trigonal CsIn4Bi3 (P-3m1, #164) by a search for other structures (r²SCAN+rVV10, from learned potentials' guesses) => energy of the lowest-lying other polymorph found by crystal structure prediction with respect to the given structure -40 meV atom⁻¹
Cs2ZnSn (Cmcm) by a search for other structures (r²SCAN, from learned potentials' guesses) => energy of the lowest-lying other polymorph found by crystal structure prediction with respect to the given structure 7 meV atom⁻¹
rhombohedral Zr2AgB3 (R-3m, #166) by a search for other structures (r²SCAN, from learned potentials' guesses) => energy of the lowest-lying other polymorph found by crystal structure prediction with respect to the given structure 248 meV atom⁻¹